formula & space group & system & method & result & measured \\
\hline
CuPt-ordered GaAs₀.₅Sb₀.₅ & R3m & - & r2SCAN meta-GGA & DOS near E_F (about ±0.2 eV) 0.014 states/eV per atom & - \\
Sc-Hf-Zr compound ScHfZr₂ & Cmmm & - & r2SCAN meta-GGA & DOS near E_F (about ±0.2 eV) 1.429 states/eV per atom; average Fermi velocity 3.218 10⁵ m/s; ħω_p (directional average) 4.618 eV; ρ_0λ averaged over transport directions 8.657 10⁻¹⁶ Ω m² & - \\
LaPtSb & P63mc & - & DFT-LDA & DOS near E_F (about ±0.2 eV) 0.292 states/eV per atom & - \\
Mg-La compound MgLa₂ & I4/mmm & - & DFT-LDA & DOS near E_F (about ±0.2 eV) 1.145 states/eV per atom; average Fermi velocity 3.650 10⁵ m/s & - \\
Mo2VSi3 & Amm2 & - & r2SCAN+SOC & DOS near E_F (about ±0.2 eV) 0.515 states/eV per atom & - \\
NbTiCN & P6̄m2 & at the lattice parameters of NbMoCN & HSE06 hybrid DFT & DOS near E_F (about ±0.2 eV) 0.287 states/eV per atom & - \\
Ta-W-Co compound Ta₂WCo & Fm3̄m & at the lattice parameters of Ta₂WRu & r2SCAN+SOC & DOS near E_F (about ±0.2 eV) 0.516 states/eV per atom; largest single-site spin moment (m_max) 1.516 μB; largest absolute orbital contribution to an atom's magnetic moment 0.103 μB & - \\
Nb-Ti-Mo compound Nb₃Ti₄Mo & P4/mmm & - & r2SCAN meta-GGA & DOS near E_F (about ±0.2 eV) 1.722 states/eV per atom & - \\
WGeSi & Fdd2 & - & r2SCAN+rVV10 & DOS near E_F (about ±0.2 eV) 0.362 states/eV per atom & - \\
Sn3Si2C3 & Fmm2 & - & DFT (PBEsol) & DOS near E_F (about ±0.2 eV) 0.559 states/eV per atom & - \\
Hf-Zr-Au compound HfZr₂Au & P4/mmm & - & HSE06 hybrid DFT & DOS near E_F (about ±0.2 eV) 0.568 states/eV per atom; average Fermi velocity 3.337 10⁵ m/s; polycrystalline shear modulus in the Voigt-Reuss-Hill approximation 54.87 GPa; modulus of elasticity (Hill average) 142.1 GPa; stiffness matrix element C11 195.9 GPa; stiffness matrix element C12 55.09 GPa & - \\
Ta-Ru compound TaRu₂ & I4/mmm & - & r2SCAN meta-GGA & DOS near E_F (about ±0.2 eV) 0.784 states/eV per atom; average Fermi velocity 4.199 10⁵ m/s; ħω_p (directional average) 5.702 eV; ω_p (basal plane) 6.561 eV; c-axis unscreened plasma energy 3.384 eV; ρ_0λ averaged over transport directions 9.197 10⁻¹⁶ Ω m² & - \\
L10 MnRh & P4/mmm & - & DFT-LDA & DOS near E_F (about ±0.2 eV) 0.788 states/eV per atom; average Fermi velocity 4.135 10⁵ m/s; spin polarisation in the vicinity of the Fermi level 64.00 %; largest single-site spin moment (m_max) 3.177 μB & ordered moment = 2.3 μB (tetragonal CuAu (L1_0) type, for Mn, 77 K, neutron diffraction) \\
strontium gold copper germanide (SrAuCuGe₂) & I4̄m2 & - & DFT-LDA & DOS near E_F (about ±0.2 eV) 0.306 states/eV per atom & - \\
TiRh7 & Fm-3m & - & DFT-LDA & DOS near E_F (about ±0.2 eV) 0.834 states/eV per atom & - \\
Y-Mg-Al compound YMgAl₄ & F4̄3m & - & r2SCAN meta-GGA & DOS near E_F (about ±0.2 eV) 0.633 states/eV per atom; ħω_p (directional average) 4.884 eV; ρ_0λ averaged over transport directions 12.09 10⁻¹⁶ Ω m² & - \\